First-principles data

* a-HfO₂ (6.7 OH/nm²), reaction [C6H6N]* + HfI4 → I* + [C6H6N]HfI3 at a full inhibitor layer of aniline (bound by aniline + OH* → C6H6N* + H2O; 4.2 per nm²), less one molecule per cell,, supercell area of 1.19 nm²: optB88-vdW//r²SCAN+rVV10 (remark: not checked against measurements; from a constrained structure, not a true saddle; one patch of a glass that a learned potential made; the constraint may raise the top) apparent activation energy relative to the separated reactants 0.05 eV, activation energy from the adsorbed state 0.93 eV
* a-SiO₂ (4.1 OH/nm²), reaction O-[C5H13O2Si]* + MoOCl4 → O-MoOCl3* + [C5H13O2Si]Cl at a full inhibitor layer of trimethoxy(propyl)silane (bound by Si(nPr)(OMe)3 + H* → SiC5H13O2* + CH4O; 2.8 per nm²), supercell area of 1.45 nm²: rev-vdW-DF2//r²SCAN+rVV10 (remark: not checked against measurements; one patch of a glass that a learned potential made; the slab has a lower form) apparent activation energy relative to the separated reactants 1.57 eV, activation energy from the adsorbed state 2.05 eV, ΔE, separated reactants → adsorbed products 0.26 eV, ΔEr for non-interacting reactants going to non-interacting products 0.89 eV
* SiBCN glass (H atomic fraction 8%, model stoichiometry Si₂₈B₂₄N₅₄C₈H₁₀), reaction B-C + HF → B-F + H-C of one molecule with one B-C bond, one site chosen for a low TS energy: bond length 1.55 Å, B under attack bound to 2 N and 1 C, departing C bound to 3 B and 1 Si at 93°, 99° and 105° from the bond: r²SCAN on r²SCAN+rVV10 geometries (remark: barely checked against measurements; the glass is a bond-switching model; this glass's gap and easiest reactions may be those of defects; probably about 0.2 eV too low, to judge by coupled cluster on molecules) E(TS) − E(free molecule) − E(empty glass) 1.19 eV, activation barrier ΔE‡ referenced to the molecule's most stable precursor state at the bond 1.89 eV
* bare molybdenum(110), reaction MoCl5 → MoCl5* (between the inhibitors) at a full inhibitor layer of 1-octanethiol (bound by OctSH → C8H17S* + ½ H2; 5.9 per nm²), less one molecule per cell,, supercell area of 1.54 nm²: optB88-vdW//r²SCAN+rVV10 (remark: not checked against measurements; the inhibitors move aside, over an unknown barrier; the reference layer relaxed to a lower form; the top may be a constrained point on the way into the layer) apparent activation energy relative to the separated reactants -0.32 eV